First-principles data

DFT (r2SCAN) run on Nb5Rh4Pt [P4/mmm] finished: ρλ along the worst axis = 8.63 ×10⁻¹⁶ Ω m²
DFT (r2SCAN) run on Zr4InC2Bi [P-6m2, hexagonal] finished: ρλ along the worst axis = 92.6 ×10⁻¹⁶ Ω m²